First-principles data

## NbSiC2 (space group R3m)
LDA results
volume: 11.9 Å^3/atom